Calculated properties

r2SCAN+rVV10 with HSE06 band edges predicts that the cubic ZrO$_{2}$(110)/orthorhombic YCrO$_{3}$(100) interface has a barrier height for holes going from ZrO$_{2}$ to YCrO$_{3}$ of -0.809 eV and a barrier height for electrons going from YCrO$_{3}$ to ZrO$_{2}$ of -0.246 eV.

r2SCAN+rVV10 with HSE06 band edges predicts that the rhombohedral MgAl$_{2}$Se$_{4}$(0001)/orthorhombic CsCuO(110) interface has a barrier height for holes going from MgAl$_{2}$Se$_{4}$ to CsCuO of -1.20 eV and a barrier height for electrons going from CsCuO to MgAl$_{2}$Se$_{4}$ of -1.43 eV.